Simulation summary

[HSE] orthorhombic Cu3Ge: crystallographic density Dx = 8.57 g/cc
[r2SCAN+rVV10] cubic strontium thorium ruthenium sulfide (SrTh3RuS3) (Pm-3m): modulus of rigidity = 44 GPa, Young's modulus E = 114 GPa